DFT results

Compound & System & Functional & Remark & O K-edge absorption intensity at the top of peak 1 of 3 (as a cross section) [Mb] & σ$_{abs}$ at O K-edge peak 2 of 3 [Mb] & O K-edge absorption cross section at the 3rd of 3 peaks [Mb] \\
\hline
amorphous indium gallium zinc oxide with an atomic ratio of In:Ga:Zn = 2:1:1 & O atom (neighbours Ga at 1.87 Å (which has 5 O), In at 2.21 Å (6 O), In at 2.24 Å (6 O), Zn at 2.26 Å (4 O)), undefected host, quenched structure no. 3, broadening width 1 eV, energies corrected to reproduce the experimental peak in ZnO & LAK with a full core hole on r²SCAN geometries & not checked against measurements; a learned potential made the glass & 1.32 & 0.60 & 0.46 \\
amorphous indium gallium zinc oxide with an atomic ratio of In:Ga:Zn = 2:1:2 & O atom (neighbours In at 2.02 Å (which has 4 O), In at 2.08 Å (6 O), Zn at 2.14 Å (5 O)), undefected host, quenched structure no. 2, broadening width 1 eV, energies corrected to reproduce the experimental peak in ZnO & LAK with a full core hole on r²SCAN geometries & not checked against measurements; a learned potential made the glass & 0.76 & 0.66 & 0.68 \\